Simulation summary

ωB97M(2)//PBE0-D3(BJ) gives the gas-phase reaction As(NHMe)3 → AsH(NHMe)2 + HN=CH2 (remark: not checked against measurements) a ΔH_rxn at 298 K of 115.6 kJ/mol.

ωB97M-V//ωB97X-D3(BJ) gives the gas-phase abstraction Ru(EtCp)2 + H → Ru(cyclo[C(CH2CH2)CHCHCHCH])(EtCp) + H2 (remark: this method missed its lab check on transition metals' reaction enthalpies) a ΔrH(298 K) of -9.9 kJ/mol, a ΔG of reaction at 100 °C and 1 bar of -20.3 kJ/mol, a ΔG of reaction at 200 °C and 1 bar of -23.7 kJ/mol, a ΔG of reaction at 300 °C and 1 bar of -27.3 kJ/mol and a ΔG of reaction at 400 °C and 1 bar of -31.0 kJ/mol.

r²SCAN-D4//ωB97X-D3(BJ) gives the gas-phase protolysis SiCl(CH3)3 + HI → SiI(CH3)3 + HCl a ΔrH(298 K) of 17.5 kJ/mol.

PBE0-D3(BJ) predicts that the gas-phase reaction SiH2(NHtBu)2 + HF → SiH2F(NHtBu) + tBuNH2 (remark: not checked against measurements) has a ΔH_rxn at 298 K of -81.8 kJ/mol and a reaction entropy at 298 K and 1 bar of 41 J/(mol K).

PBE0-D3(BJ)//ωB97X-D3(BJ) gives the gas-phase reaction HfCl4 + Si(NH2)4 → Hf(NH2)Cl3 + SiCl(NH2)3 (second reactant: a molecular model of an amino group; surface modeled: silicon nitride) (remark: not checked against measurements; the pair has a much lower bound form, so the molecule may stay on the site instead) a ΔrH(298 K) of 33.3 kJ/mol.

PBE0-D3(BJ) predicts that the gas-phase reaction Ta(NtBu)(OiPr)3 → Ta(NtBu)H(OiPr)2 + Me2CO (remark: not checked against measurements) has a ΔH_rxn at 298 K of 200.8 kJ/mol and a reaction entropy at 298 K and 1 bar of 208 J/(mol K).

ωB97M-V//PBE0-D3(BJ) predicts that the gas-phase reaction Cu(P(CH3)3)(acac) → Cu(acac) + P(CH3)3 (acac: acetylacetonate) (remark: not checked against measurements) has a ΔrH(298 K) of 165.5 kJ/mol.

PW6B95-D3(BJ)//ωB97X-D3(BJ) gives the gas-phase silylation SiCl4 + SiH2Cl2 → SiHCl2SiCl3 + HCl (remark: not checked against measurements) a ΔrH(298 K) of 88.2 kJ/mol.

PBE0-D3(BJ) predicts that the gas-phase reaction Sn(NMe2)4 + HF → SnF(NMe2)3 + HNMe2 (remark: not checked against measurements) has a ΔH_rxn at 298 K of -63.4 kJ/mol and a reaction entropy at 298 K and 1 bar of 50 J/(mol K).

PBE0-D3(BJ)//ωB97X-D3(BJ) predicts that the abstraction reaction InCl3 + SiH3 → InCl2 + SiH3Cl in the gas phase has a ΔrH(298 K) of -96.5 kJ/mol.

ωB97M(2)//PBE0-D3(BJ) gives the gas-phase reaction SiMe(OMe)3 → SiHMe(OMe)2 + HCHO (remark: not checked against measurements) a ΔH_rxn at 298 K of 202.1 kJ/mol.

PBE0-D3(BJ)//ωB97X-D3(BJ) gives the gas-phase proton-transfer reaction AlF3 + H2O2 → Al(OOH)F2 + HF a ΔrH(298 K) of 26.6 kJ/mol.

CCSD(T)//ωB97X-D3(BJ) predicts that the gas-phase reaction HfCl4 + SiH3OH → Hf(OSiH3)Cl3 + HCl (second reactant: a molecular model of a lone silanol, in its smallest model; surface modeled: silica) (remark: not checked against measurements) has a ΔrH(298 K) of -18.4 kJ/mol.

r²SCAN-D4//ωB97X-D3(BJ) gives the gas-phase reaction SiCl(CH3)3 + cyclo[NHSiH2NHSiH2] → Si(CH3)3(NHSiH2NHSiH2Cl) (second reactant: a molecular model of a silazane ring of two Si; surface modeled: silicon nitride) (remark: not checked against measurements; a structure keeps a stray imaginary mode) a ΔrH(298 K) of -95.7 kJ/mol.

PBE0-D3(BJ) predicts that the gas-phase reaction SiBr3I → SiBr2I + Br (remark: not checked against measurements) has a ΔrH(298 K) of 348.6 kJ/mol and a reaction entropy at 298 K and 1 bar of 152 J/(mol K).

r²SCAN-D4//ωB97X-D3(BJ) gives the insertion NbCl5(g) + SiF2(g) → Nb(SiClF2)Cl4(g) (remark: the same calculation in ωB97M-V missed its lab check on transition metals' reaction enthalpies) a ΔrH(298 K) of -143.8 kJ/mol.

ωB97M-V//ωB97X-D3(BJ) gives the vapor-phase oxidative addition (OA) step RhCl(PF3) + HI → RhHClI(PF3) (remark: this method missed its lab check on transition metals' reaction enthalpies) a ΔrH(298 K) of -144.2 kJ/mol, a ΔG of reaction at 100 °C and 1 bar of -87.4 kJ/mol, a ΔG of reaction at 200 °C and 1 bar of -71.8 kJ/mol, a ΔG of reaction at 300 °C and 1 bar of -56.2 kJ/mol and a ΔG of reaction at 400 °C and 1 bar of -40.8 kJ/mol.

PBE0-D3(BJ) predicts that the gas-phase reaction SiH2(CH3)2 → SiHCH3 + CH4 (remark: not checked against measurements) has a ΔrH(298 K) of 232.1 kJ/mol and a reaction entropy at 298 K and 1 bar of 150 J/(mol K).

ωB97M-V//ωB97X-D3(BJ) predicts that the gas-phase reaction CH3CH2OH + Si(O)(OSiH3)3 → CH3CHOH + Si(OH)(OSiH3)3 (second reactant: a molecular model of a non-bridging oxygen, which is an Si-O radical; surface modeled: silica) (remark: not checked against measurements) has a ΔrH(298 K) of -115.4 kJ/mol, a ΔG of reaction at 100 °C and 1 bar of -116.8 kJ/mol, a ΔG of reaction at 200 °C and 1 bar of -117.9 kJ/mol, a ΔG of reaction at 300 °C and 1 bar of -119.1 kJ/mol and a ΔG of reaction at 400 °C and 1 bar of -120.6 kJ/mol.

CCSD(T)//PBE0-D3(BJ) predicts that the gas-phase reaction BCl2(NHEt) → BCl2(NH2) + C2H4 (remark: not checked against measurements) has a ΔH_rxn at 298 K of 72.5 kJ/mol.

PBE0-D3(BJ) gives the gas-phase reaction Rh(EtCp)(chd) → Rh(EtCp) + chd (chd: 1,3-cyclohexadiene) (remark: not checked against measurements) a ΔrH(298 K) of 331.6 kJ/mol and a reaction entropy at 298 K and 1 bar of 220 J/(mol K).

ωB97M(2)//PBE0-D3(BJ) gives the gas-phase reaction Si2H6 + NH3 → SiH3(NH2) + SiH4 (remark: not checked against measurements) a ΔH_rxn at 298 K of -48.7 kJ/mol.

rev-vdW-DF2//PBE0-D3(BJ) gives the gas-phase reaction Hacac → CH3C(OH)CHCO + CH3 (Hacac: acetylacetone (enol)) a ΔrH(298 K) of 368.2 kJ/mol.

rev-vdW-DF2//PBE0-D3(BJ) gives the gas-phase reaction CH2CHCCH → CH2CCCH + H a ΔrH(298 K) of 393.5 kJ/mol.

CCSD(T)//PBE0-D3(BJ) predicts that the gas-phase reaction CH3CHNCH3 → CH3CHN + CH3 has a ΔrH(298 K) of 307.1 kJ/mol.

r²SCAN-D4//PBE0-D3(BJ) gives the gas-phase reaction SiH2(CH3)2 → SiH(CH3)2 + H (remark: not checked against measurements) a ΔrH(298 K) of 372.7 kJ/mol.

PBE0-D3(BJ) gives the gas-phase reaction Al(CH3)F2 → Al(CH3)F + F (remark: not checked against measurements) a ΔrH(298 K) of 634.1 kJ/mol and a reaction entropy at 298 K and 1 bar of 139 J/(mol K).

PBE0-D3(BJ)//ωB97X-D3(BJ) gives the vapor-phase conversion of AlH(CH3)2 and Al(C2H5)3 into Al(C2H5)(CH3)2 and AlH(C2H5)2 by exchange of ligands (remark: not checked against measurements) a ΔrH(298 K) of 0.1 kJ/mol.

r²SCAN-D4//ωB97X-D3(BJ) gives the gas-phase ligand exchange Al(N(CH3)2)3 + BH3 → AlH(N(CH3)2)2 + BH2N(CH3)2 (remark: not checked against measurements) a ΔrH(298 K) of -93.5 kJ/mol.

CCSD(T)//PBE0-D3(BJ) predicts that the gas-phase reaction Al(C2H5)2Cp → AlH(C2H5)Cp + C2H4 (remark: the same calculation in ωB97M-V missed its lab check) has a ΔrH(298 K) of 114.0 kJ/mol.

PW6B95-D3(BJ)//ωB97X-D3(BJ) predicts that the gas-phase reaction Si(CH3)2(N(CH3)2)2 + Si(NH2)(OSiH3)3 → Si(CH3)2(N(CH3)2)(NHSi(OSiH3)3) + HN(CH3)2 (second reactant: a molecular model of an amino group on oxide; surface modeled: silicon oxynitride) (remark: not checked against measurements) has a ΔrH(298 K) of -34.0 kJ/mol.

CCSD(T)//PBE0-D3(BJ) gives the gas-phase reaction InH2(NCO) → InH + HNCO (remark: not checked against measurements) a ΔH_rxn at 298 K of 69.4 kJ/mol.